First-principles data

Formula & Space group & Case & Method & Result \\
\hline
CsNa$_2$Bi & Pmmn, #59 & uniaxial strain ε = -1% along [010] & DFT-HSE06 & maximum distance from Na to its first-shell neighbors 3.288 Å \\
Ba$_6$NaCd$_2$In$_3$ & Immm, #71 & (010)-plane biaxial strain: -1% & DFT-r2SCAN & maximum distance from Na to its first-shell neighbors 4.345 Å; strain perpendicular to the (010) plane 0.942 % \\
NaLi$_2$Zr$_3$Rh$_3$Sn$_3$ & Imm2, #44 & external pressure of 12 GPa & DFT-HSE06 & maximum distance from Na to its first-shell neighbors 2.777 Å; relative change in volume ΔV/V$_0$ -7.318 % \\
Na2PbI4 & Cmmm & +1.2% biaxial strain in the (001) plane & DFT-r2SCAN & maximum distance from Na to its first-shell neighbors 3.297 Å; strain perpendicular to the (001) plane -0.639 % \\